Si₂Cl₆ adsorbate on the Si-terminated (011) surface of PtSi (axis setting b < a < c) precovered with 17.7 Pt atoms per nm², 1.58 nm² of surface per periodic cell; rev-vdW-DF2 (remark: this method missed its lab check on clean surfaces); adsorption energy (negative values indicate binding) -0.77 eV
one N atom replacing one O atom in amorphous Ga-Zn oxide (Ga:Zn atomic ratio 1:1), on a host O site, original nearest neighbours Ga (1.86 Å), Ga (1.87 Å) and Zn (1.93 Å); HSE06 (remark: a learned potential made the glass; not checked against measurements, and a related check on crystals missed; a single hole may be bound too weakly; one site in one model); transition level ε(+/0) measured down from the CBM 2.08 eV; transition level ε(0/−) measured down from the CBM 1.30 eV; transition level ε(+/0) measured from the VBM 1.06 eV; transition level ε(0/−) measured from the VBM 1.84 eV
hexagonal gallium mononitride, Fe_Ga–Nᵢ, charge +2, spin 2, about C1 symmetry, nucleus: Ga with 4 N at 1.94 to 1.97 Å, 3.26 Å from the atom with the most spin; PBEsol on HSE06 geometries (remark: may be spin-contaminated); Voronoi spin population of the atom 0.014 electrons
ZrSiO4 in I41/amd, Y on Zr's site next to interstitial H, in its lowest form at each charge; r²SCAN (remark: the pair may not be bound; not checked against measurements); transition level ε(0/2−) measured from the VBM 4.19 eV; pressure coefficient of ε(0/-2) − EV 6 meV/GPa; pressure dependence of the (0/-2) level depth below EC, d(EC − ET)/dP 22 meV/GPa
amorphous Ga-Zn oxide (Ga:Zn = 2:1), Ga atom (bonded to 4 O; 3.27 Å from the defect) at an O vacancy (charge +2; the missing O was bonded to 3 Ga; nearest metals Ga at 1.7 Å, Ga at 1.9 Å, Ga at 2.5 Å, Ga at 3.3 Å and Zn at 3.3 Å); r²SCAN (remark: such values missed their lab check; a learned potential made the glass; includes a lasting rearrangement of the glass); ⁷¹Ga C_Q 20.6 MHz; quadrupole asymmetry parameter η 0.39
sapphire (aluminum(III) oxide), C_O–Zn_Al, charge +2, spin 1/2, about C1 symmetry, nucleus: O with 4 Al at 1.84 to 1.97 Å, 2.62 Å from the atom with the most spin; r2SCAN on HSE06 geometries (remark: in a test radical the isotropic part was over 25% off the all-electron value); isotropic hyperfine parameter a for ¹⁷O -12.1 MHz; ¹⁷O anisotropic HFCC A_aniso (A∥ = A_iso + 2A_aniso) -5.10 MHz
interfacial N dangling bond backed by three Ga, with H added, in Si₃N₄/GaN(11̄00), 1.1 Å from interface 2 on the GaN side; HISS (remark: one site in one model; a lower structure may be missing; not checked against measurements); energy gain on capture of a free H atom (positive if bound) without change of the charge state 0 4.74 eV; binding energy of H in the p-type limit (EF at the GaN VBM, free-atom reference, positive if bound) 4.74 eV; binding energy with respect to free atomic hydrogen for a mid-gap Fermi level in GaN (positive means favourable) 4.74 eV; H binding energy Eb (free-atom reference, positive if bound, EF at the GaN CBM) 2.72 eV
wurtzite ZnO:Hf with 4.17% cation-site substitution and 4.17% of cation sites vacant for charge compensation, zero external stress, single Zn₄₄Hf₂O₄₈ SQS cell, concerted ferroelectric switching via layered hexagonal geometry; LDA (remark: not checked against measurements); polarisation switching barrier 85.1 meV per formula unit; energy of the polarization-reversed state with respect to the starting state, for a fixed dopant arrangement 15.4 meV per formula unit; Ps = ΔP/2 along the c axis 79.9 μC/cm2